{"formula": "ScCoC", "sg": "P42/mmc", "case": "spins alternating (110) planes", "xc": "WC", "remark": "doubtful", "largest spin moment on one atom [μB]": 0.439}
{"formula": "Am2O2BrCl", "sg": "P4mm", "case": "biaxial ε∥ = +3%, (100) plane", "xc": "mBEEF", "largest spin moment on one atom [μB]": 6.160}